the SnCdTe3(11-20) surface [R3m, No. 160] (slab thickness = 6.5 Å) was studied in GGA-PBE, where its surface energy equals 0.2 J/m².
the ordered Hf0.5Ti0.5Si(0 1 0) surface [Pmc21, No. 26] (slab thickness = 5.1 Å) was studied in GGA-PBEsol, where its surface energy equals 2.6 J/m².
the iron palladium(10-10) surface [P63/mmc, No. 194] (slab thickness = 7.0 Å) was studied in MEAM (force field), where its surface energy equals 1.8 J/m².
Within EAM (force field), the B2 FeCo(1 1 0) surface [Pm-3m, No. 221] (slab thickness = 8.0 Å) is found to have a surface energy of 1.8 J/m².
Within r²SCAN, the Sn4Ge3(0 0 1) surface [C2/m, No. 12] (slab thickness = 12.3 Å) (remark: doubtful: it includes the strain energy of another functional's geometry) is found to have a surface energy of 0.2 J/m².
Within SevenNet-0 (machine-learned potential), the (100) surface of V2SeS [Pmmn] (8.0 Å film) is found to have a surface energy of 0.8 J/m².
the α-gallium(III) oxide(0001) surface (slab thickness = 6.7 Å) was studied in revPBE (remark: doubtful: it includes the strain energy of another functional's geometry), where its surface energy equals 1.1 J/m².
Within GGA-PBEsol, the (1 0 1) surface plane of tetrataenite (FeNi) (slab thickness = 8.2 Å) (remark: doubtful: it includes the strain energy of another functional's geometry) is found to have a surface energy of 2.8 J/m².
the PdPtGeSi(0 1 0) surface [Pmc21, No. 26] (slab thickness = 12.3 Å) was studied in GGA-PBE, where its surface energy equals 1.6 J/m².
Within GGA-PBEsol, the (110) surface of Ti2MnCo [P4/mmm] (4.2 Å film) (remark: doubtful) is found to have a surface energy of 2.6 J/m².
As measured, Co (Fm-3m) has a mean surface energy of 2.282 J/m² (high temperature, near melting point). the fcc cobalt(0 0 1) surface (slab thickness = 3.5 Å) was studied in PET-OMat-S (machine-learned potential), where its surface energy equals 2.6 J/m².
the ordered Sc0.5In0.5N(11-20) surface [R-3m, No. 166] (slab thickness = 8.1 Å) was studied in PET-OMat-S (machine-learned potential), where its surface energy equals 2.0 J/m².
Within RPBE, the Sn6Ge3PbSi2(1 0 0) surface [C2, No. 5] (slab thickness = 13.3 Å) (remark: doubtful: it includes the strain energy of another functional's geometry) is found to have a surface energy of 0.7 J/m².
Within PET-OMat-S (machine-learned potential), the PtNi(11-20) surface [P-6m2, No. 187] (slab thickness = 8.0 Å) is found to have a surface energy of 2.2 J/m².
Within GGA-PBE, the (010) surface of HfZr3O8 [Immm] (6.9 Å film) is found to have a surface energy of 0.7 J/m².
Measurements on the (110) surface of GaP (F-43m) find a surface energy of 1.9 J/m² (zinc-blende, (110) face). Within GGA-PBEsol, the zincblende gallium phosphide(1 1 0) surface [F-43m, No. 216] (slab thickness = 7.8 Å) (remark: doubtful: it includes the strain energy of another functional's geometry) is found to have a surface energy of 0.9 J/m².
Within MACE-MPA-0 (machine-learned potential), the (110) surface of B2 MgLa [Pm-3m] (11.2 Å film) is found to have a surface energy of 0.7 J/m².
the Ga2In2K(1 0 0) surface [I4/mmm, No. 139] (slab thickness = 11.5 Å) was studied in PET-OMAD-S (machine-learned potential), where its surface energy equals 0.5 J/m².
Within CHGNet 0.3.0+D3(BJ) (machine-learned potential), the ordered Cd0.5Zn0.5S(11-20) surface [P3m1, No. 156] (slab thickness = 4.0 Å) is found to have a surface energy of 0.4 J/m².
the ordered HgSe0.5Te0.5(11-20) surface [P3m1, No. 156] (slab thickness = 8.8 Å) was studied in PET-OMAD-S (machine-learned potential), where its surface energy equals 0.1 J/m².
Within SCAN, the (111) surface of antifluorite Mg2Ge [Fm-3m] (7.3 Å film) (remark: doubtful: it includes the strain energy of another functional's geometry) is found to have a surface energy of 0.7 J/m².
the B2 nickel monoaluminide(1 1 0) surface [Pm-3m, No. 221] (slab thickness = 12.3 Å) was studied in GGA-PBEsol (remark: doubtful: it includes the strain energy of another functional's geometry), where its surface energy equals 1.9 J/m².
the ZnSiCS(11-20) surface [R3m, No. 160] (slab thickness = 8.2 Å) was studied in PET-OMat-S (machine-learned potential), where its surface energy equals 0.7 J/m².
The (110) surface of Co2FeAl [Fm-3m] (4.0 Å film) was studied in GGA-PBE (remark: doubtful: it includes the strain energy of another functional's geometry), where its surface energy equals 2.7 J/m².
the Ni3Pt(0 0 1) surface [C2/c, No. 15] (slab thickness = 7.3 Å) was studied in GGA-PBE, where its surface energy equals 2.1 J/m².
Within PET-OMat-S (machine-learned potential), the Cu2Co(1 1 0) surface [C2/m, No. 12] (slab thickness = 9.4 Å) is found to have a surface energy of 2.0 J/m².
the magnesium orthostannate(0 1 0) surface [Pbam, No. 55] (slab thickness = 9.8 Å) was studied in rigid-ion Morse (force field), where its surface energy equals 1.2 J/m².
Within GGA-PBEsol, the (010) surface of TiSiO4 [Cmmm] (12.7 Å film) (remark: doubtful: it includes the strain energy of another functional's geometry) is found to have a surface energy of 1.2 J/m².
Within PET-OMat-S (machine-learned potential), the monoclinic cobalt monogermanide(1 0 0) surface [C2/m, No. 12] (slab thickness = 5.8 Å) is found to have a surface energy of 1.7 J/m².
Experiment gives ZrO2 (monoclinic, P21/c) a mean surface energy of 3.4 J/m² (surface enthalpy, anhydrous surface, averaged over facets, calorimetry on nanoparticles). The (100) surface of ZrO2 [Pca21] (13.3 Å film) was studied in GGA-PBE, where its surface energy equals 1.1 J/m².
the indium antimonide-I(1 1 0) surface (slab thickness = 9.4 Å) was studied in GGA-PBE, where its surface energy equals 0.3 J/m².
Within SCAN, the Zn2MgS3(0 1 0) surface [Cm, No. 8] (slab thickness = 11.5 Å) (remark: doubtful: it includes the strain energy of another functional's geometry) is found to have a surface energy of 0.6 J/m².